SrAg8Al4 in I4/mmm, #139
functional: r2SCAN
bulk resistivity times mean free path along the axis where the product is largest: 19.7 ×10⁻¹⁶ Ω m²

Ca6Pt2N in P21/c, #14
functional: r2SCAN
bulk resistivity times mean free path along the axis where the product is largest: 49.7 ×10⁻¹⁶ Ω m²